crystal & symmetry & case & theory & remark & E_b (positive if bound) [eV] \\
\hline
hexagonal Ru & P6₃/mmc, #194 & substitutional-interstitial Cu-O pair (Cu on the Ru site), 96-site supercell, pair separation 2.83 Å, 3 common host neighbors, O coordinated by 4 Ru & PBEsol on rescaled r²SCAN geometries & not checked against measurements; the interaction reaches far, so further shells and periodic images may matter; may not be converged with the k-mesh & 0.019 \\